First-principles data

compound & symmetry & system & functional & remark & result \\
\hline
CsZn2AlTe4 & No. 13 & - & HSEsol & - & calculated smallest direct band-gap energy Eg,dir 2.98 eV; ρ 4.38 g/cm3 \\
MoSb2O6 & No. 41 & - & r2SCAN, an upper bound & - & energy gain from the polar distortion 46.0 meV/atom; polarisation reversal barrier 46.0 meV/atom \\
HfCu4Si2 & No. 136 & - & r2SCAN & - & ρ 8.74 g/cm3; energy relative to the most stable decomposition products -14 meV/atom; cohesive energy Ec 4.80 eV atom⁻¹; electronic DOS g(EF) 0.32 per eV per atom \\
AgCuCo2O4 & R-3m & - & r2SCAN+U & - & ρ 7.07 g/cm3; energy relative to the most stable decomposition products 14 meV/atom \\
NbMoO5 & No. 8 & temperature: 300 & r2SCAN+U & without scattering by spins & phonon thermal conductivity κph in the direction where it is highest, from the Boltzmann equation with r2SCAN+U at room temperature 13.05 W/m·K; orientation-averaged κph at room temperature with all elements monoisotopic (Boltzmann transport, r2SCAN with a Hubbard U correction) 10.24 W/m·K; a-axis lattice thermal conductivity κ_lat at room temperature (r2SCAN+U, phonon BTE) 8.32 W/m·K; b-axis κL at room temperature from the phonon BTE with r2SCAN+U 13.05 W/m·K; κph ∥ c (300 K, BTE, r2SCAN with Hubbard U) 9.08 W/m·K \\
Fe2NiBe2Ga(101) & No. 123 & - & r2SCAN & - & vacuum work function 4.28 eV \\
TiNiPd2 & P4/mmm & (221) surface, no spin & r2SCAN & - & surface energy 2.05 J m-2 \\
BeZnSnGeAs4(123) & No. 82 & - & r2SCAN & may be polar & surface energy 0.92 J m-2 \\
W5Mo4Re3C12 & No. 38 & - & Meep, on r2SCAN & a lower bound & WGP extinction ratio at 365 nm 67.6 dB \\
Rb4Pd & No. 63 & - & r2SCAN+rVV10 & - & ΔHf 0.07 eV atom⁻¹ \\
ZrTiS3 & R-3 & start: r²SCAN & G0W0@r2SCAN & - & inelastic lifetime τ of 2 eV electrons in the G0W0 approximation 2.3 fs; inelastic mean free path of electrons at 2 eV from one-shot GW 0.3 nm; inelastic lifetime τ of 2 eV holes in the G0W0 approximation 12.3 fs; hot-hole inelastic mean free path λh at 2 eV from one-shot GW 4.8 nm; inelastic mean free path of electrons at 5 eV from one-shot GW 0.4 nm \\
TaMo2 & No. 139 & spin-orbit: if heavy & the Boltzmann equation for a metal (r2SCAN, scaled by Ziman's formula, with PBEsol's spin-orbit correction) & - & Ziman resistivity ρe-ph at T = 77 K (r²SCAN plus SOC correction, if any) 0.53 μΩ cm \\
InGaSe3 & No. 160 & - & r2SCAN+rVV10 & - & calculated smallest direct band-gap energy Eg,dir 0.87 eV \\
YScSi2O4N2 & No. 2 & - & r2SCAN & - & ρ 3.77 g/cm3; energy relative to the most stable decomposition products 60 meV/atom; cohesive energy Ec 6.66 eV atom⁻¹ \\
TaV2S6 & No. 11 & - & r2SCAN+rVV10 & - & magnetic moment per atom 0.33 μB/atom \\
ZnGeO3 & P63/mmc & temperature: 300 & Boltzmann equation in PET-MAD, on a structure that the potential relaxed and DFT didn't & - & relative weight of the Wigner coherence term in κ_lat at room temperature (BTE with an ML interatomic potential) 11.26 %; MLIP-BTE ratio of four-phonon to total scattering for heat-conducting modes at room temperature 12.3 %; mean free path above which phonons carry half of the heat at room temperature (Boltzmann transport, machine-learned potential) 6.8 nm; phonon thermal conductivity along a at room temperature from the BTE with MLIP force constants 3.96 W/m·K; κph,b (300 K, MLIP + BTE) 3.96 W/m·K; κph ∥ c (300 K, BTE, ML potential) 5.35 W/m·K \\